According to r2SCAN+U, Fe$_{9}$Ti$_{7}$O$_{24}$ [#1] has a stiffness matrix element C$_{11}$ of 311 GPa, a stiffness matrix element C$_{12}$ of 128 GPa, a stiffness matrix element C$_{13}$ of 150 GPa, a stiffness matrix element C$_{22}$ of 257 GPa, a stiffness matrix element C$_{23}$ of 144 GPa and a stiffness matrix element C$_{33}$ of 272 GPa. According to r2SCAN+rVV10, C$_{12}$H$_{15}$ClN$_{2}$O$_{2}$S [#2] has a stiffness matrix element C$_{24}$ of 1.6 GPa, a stiffness matrix element C$_{25}$ of 3.0 GPa, a stiffness matrix element C$_{26}$ of 0.4 GPa, a stiffness matrix element C$_{34}$ of -5.5 GPa, a stiffness matrix element C$_{35}$ of 5.4 GPa and a stiffness matrix element C$_{36}$ of -3.6 GPa. According to r2SCAN, FeNiB$_{2}$ [#38] has a stiffness matrix element C$_{44}$ of 162 GPa, a stiffness matrix element C$_{55}$ of 179 GPa and a stiffness matrix element C$_{66}$ of 172 GPa. At the r2SCAN level, NaLa$_{5}$S$_{8}$ [#82] shows a stiffness matrix element C$_{11}$ of 124 GPa, a stiffness matrix element C$_{12}$ of 33.3 GPa, a stiffness matrix element C$_{13}$ of 40.7 GPa, a stiffness matrix element C$_{33}$ of 130 GPa, a stiffness matrix element C$_{44}$ of 31.2 GPa and a stiffness matrix element C$_{66}$ of 27.1 GPa. According to r2SCAN, potassium metathioborate [#167] has a stiffness matrix element C$_{11}$ of 34.0 GPa, a stiffness matrix element C$_{12}$ of 18.8 GPa, a stiffness matrix element C$_{13}$ of 11.9 GPa, a stiffness matrix element C$_{33}$ of 19.0 GPa, a stiffness matrix element C$_{44}$ of 5.3 GPa and a stiffness matrix element C$_{14}$ of -1.4 GPa. At the r2SCAN+U level, LuTiO$_{3}$ perovskite shows a stiffness matrix element C$_{11}$ of 346 GPa, a stiffness matrix element C$_{12}$ of 167 GPa, a stiffness matrix element C$_{13}$ of 159 GPa, a stiffness matrix element C$_{22}$ of 242 GPa, a stiffness matrix element C$_{23}$ of 105 GPa and a stiffness matrix element C$_{33}$ of 306 GPa. According to r2SCAN, thallium indium disulfide-III has a stiffness matrix element C$_{11}$ of 90.8 GPa, a stiffness matrix element C$_{12}$ of 39.7 GPa, a stiffness matrix element C$_{13}$ of 33.0 GPa, a stiffness matrix element C$_{33}$ of 88.5 GPa and a stiffness matrix element C$_{44}$ of 23.0 GPa. According to r2SCAN+rVV10, Hg$_{2}$SnS$_{2}$Br$_{2}$ [#14] has a stiffness matrix element C$_{46}$ of 1.1 GPa. According to r2SCAN, Ag$_{2}$NbVS$_{4}$ [#187] has a stiffness matrix element C$_{11}$ of 136 GPa, a stiffness matrix element C$_{12}$ of 25.3 GPa, a stiffness matrix element C$_{13}$ of 50.0 GPa, a stiffness matrix element C$_{33}$ of 302 GPa and a stiffness matrix element C$_{44}$ of 11.0 GPa. According to r2SCAN, Pd5Ag2Au2 [P-1] has a stiffness matrix element C$_{45}$ of -15.0 GPa, a stiffness matrix element C$_{46}$ of 10.5 GPa and a stiffness matrix element C$_{56}$ of -4.4 GPa. According to r2SCAN, Lu$_{3}$Y$_{5}$O$_{12}$ [#1] has a stiffness matrix element C$_{24}$ of -0.1 GPa, a stiffness matrix element C$_{25}$ of -0.2 GPa, a stiffness matrix element C$_{26}$ of -8.3 GPa, a stiffness matrix element C$_{34}$ of -0.6 GPa, a stiffness matrix element C$_{35}$ of -0.6 GPa and a stiffness matrix element C$_{36}$ of 9.6 GPa. According to r2SCAN, Ba2PtZn3 [Fmmm] has a stiffness matrix element C$_{44}$ of 9.5 GPa, a stiffness matrix element C$_{55}$ of 11.2 GPa and a stiffness matrix element C$_{66}$ of 10.7 GPa. At the r2SCAN level, Cr2Fe3Ge2 [R3m] shows a stiffness matrix element C$_{11}$ of 249 GPa, a stiffness matrix element C$_{12}$ of 88.7 GPa, a stiffness matrix element C$_{13}$ of 57.8 GPa, a stiffness matrix element C$_{33}$ of 166 GPa, a stiffness matrix element C$_{44}$ of 51.6 GPa and a stiffness matrix element C$_{14}$ of 37.8 GPa. At the r2SCAN level, Ca$_{2}$ScZrAs$_{4}$ [#10] shows a stiffness matrix element C$_{46}$ of 20.5 GPa. According to r2SCAN, cubic lanthana has a stiffness matrix element C$_{11}$ of 164 GPa, a stiffness matrix element C$_{12}$ of 95.7 GPa and a stiffness matrix element C$_{44}$ of 49.3 GPa. According to r2SCAN, LaY$_{3}$ [#166] has a stiffness matrix element C$_{11}$ of 67.2 GPa, a stiffness matrix element C$_{12}$ of 24.2 GPa, a stiffness matrix element C$_{13}$ of 14.5 GPa, a stiffness matrix element C$_{33}$ of 75.2 GPa, a stiffness matrix element C$_{44}$ of 20.1 GPa and a stiffness matrix element C$_{14}$ of -3.9 GPa.